Calculated properties

| Crystal | Symmetry | Case | Method | Remark | Result |
|---|---|---|---|---|---|
| single Cl-for-Mo substitution 3.1 Å under the terminating Si plane of tetragonal MoSi2(112) | - | structural relaxation displaces chlorine from the site | r2SCAN+rVV10 on rescaled rev-vdW-DF2 geometries | the same calculation in rev-vdW-DF2 missed its lab check on pure metals | ΔE for host + HCl(g) → host with Cl replacing one Mo + ½ H2(g) + Mo(s) 6.10 eV; energy of segregation from the corresponding site 5.0 Å deep to this site (negative if favorable) -1.04 eV |
| bare a-InGaZnO4 | - | C atom (bonded to H, 2 C and Ru; one of 8 alike) of intact adsorbed Ru(EtCp)2, surface coverage 0.86 nm⁻² | PBEsol ΔSCF on r2SCAN+rVV10 geometries | its lab check passed, but had no case like this; one small patch, and a learned potential made the glass; a bond of the surface opens | C 1s core ionization energy (relative to the vacuum level of the surface with no adsorbate, calibrated using one experimental peak) 291.20 eV |
| As dopant on the N sublattice at the (21-30)-plane 180° domain wall in wurtzite AlN | - | IDB* model, kink interval 2½ cells, step mechanism: kink motion, charge: 0, wall area per defect: 82 Å² | r2SCAN+rVV10 | not checked against measurements | absolute energy difference between the two domains 0.000 eV |
| gas-phase reaction Si2H6 → SiH(SiH3) + H2 | - | - | r2SCAN-D4//PBE0-D3(BJ) | the same calculation in ωB97M-V missed its lab check; the saddle lies below the separated products | single-step enthalpy barrier at 298 K 198.3 kJ mol⁻¹ |
| a-SiO2 functionalized with OH at 4.1 groups/nm² | - | surface Si atom (bonded to 3 O, and to F of the adsorbate; 1.7 Å below the adsorbate-free surface's top heavy atom) beside reacted F2 (split into F (on Si) and FHO (with OH from the slab, with no bond to the surface)), surface coverage 0.69 nm⁻² | PBEsol ΔSCF on r2SCAN+rVV10 geometries | its lab check passed, but had no case like this; one small patch, and a learned potential made the glass; the surface is metastable, as it has a lower form; other products may be lower | Si 2p3/2 core ionization energy (relative to the vacuum level of the surface with no adsorbate, calibrated using one experimental peak) 108.87 eV; ΔBE(Si 2p3/2) vs. the substrate peak 0.29 eV |
| Si(111) with a full monolayer of atomic H in atop positions | - | ordered monolayer of the alkene C14H28 (Si-H* + R-CH=CH2 → Si-CH2CH2R*, R = dodecyl), surface density 3.91 molecules per nm², 2 in each cell | rev-vdW-DF2 | this kind of calculation missed its lab check | monolayer thickness d between the uppermost atoms of the uncoated substrate and of the molecules, neglecting H 12.7 Å |
| wurtzite gallium(III) nitride | - | F atom occupying a N lattice site complexed with a Ga-site vacancy, total spin moment of 2 μB in the +1 charge state and 1 μB in the 0 charge state | DD-r2SCAN | the spin is unsure; such values missed their lab check | PL band width W(0 K) for electron capture by the +1 state 0.40 eV; emission bandwidth at 0 K for hole capture by a center of charge 0 0.34 eV |
| amorphous In-Ga-Zn-O (In:Ga:Zn = 1:1:2) | - | O atom (of a hydroxyl; neighbours Zn at 1.98 Å (which has 4 O), In at 2.19 Å (5 O), In at 2.53 Å (6 O); H at 0.970 Å; 0.97 Å from the defect) at interstitial H (charge +1; as a hydroxyl; nearest metals Zn at 2.3 Å, In at 2.6 Å, In at 2.8 Å, Ga at 2.8 Å and Zn at 3.3 Å), broadening width 1 eV, energies corrected to reproduce the experimental peak in ZnO | r2SCAN with a full core hole | not checked against measurements; a learned potential made the glass | O K-edge absorption cross section at the 1st of 3 peaks 1.60 Mb; O K-edge absorption cross section at the 2nd of 3 peaks 0.78 Mb; σ_peak (O K-edge XAS, peak 3 of 3) 0.51 Mb |
| amorphous In-Ga-Zn-O (In:Ga:Zn = 3:1:2) | - | O vacancy holding one H (charge 0; as H on metal; the missing O was bonded to 2 In, 1 Ga and 1 Zn; nearest metals Zn at 1.9 Å, Ga at 2.0 Å, In at 2.1 Å, In at 2.2 Å and Ga at 3.7 Å) | r2SCAN | not checked against measurements; a learned potential made the glass; it may ionize in a larger cell; this form is never the stable one in HSE06 | root-mean-square width of the entire electron spin resonance spectrum arising from indium, gallium and hydrogen hyperfine interactions 618.3 mT; rms EPR linewidth ΔB_rms (whole pattern, In, Ga and H hyperfine structure, top-contributing nucleus left out) 41.1 mT; spin PR (fraction of the ~170-atom supercell) 0.043 |
| CH3CH2OH* + Cl* → CH3CH2O* + HCl* on Rh(111) (6.0 Cl/nm² precoverage) | - | A = 1.01 nm² | rev-vdW-DF2 | not checked against measurements | reaction energy relative to isolated adsorbed species, without coadsorbate interactions 1.02 eV |
| 4H-silicon carbide | P6_3mc | Ag at an interstitial site, total spin moment of 0 μB in the +1 charge state and 1 μB in the 0 charge state | HISS | one charge is never the lowest (negative U); this method missed its lab check | (+1/0) CTL above the VBM 2.83 eV; (+1/0) CTL below the CBM 0.85 eV |
| two-atom system of uncharged Mo and Pb in free space | - | lowest-energy state found, with respect to the isolated atoms | scalar-relativistic Hartree-Fock | not checked against measurements | two-body interaction energy at 0.9 Å separation 469.1 eV; two-body interaction energy at 1 Å separation 298.7 eV |